Simulation summary

Q: What does r2SCAN give for a free-standing [110] NW (diameter 2.03 nm) of Al3Sc (Pm-3m) (periodic Al82Sc28 cell of 110 atoms, current parallel to the wire at 300 K, weighted by atomic-sphere projections) (remark: a slightly lower magnetic state may exist)?
A: The G_undercoordinated/G_total (ballistic) is 53.0 %.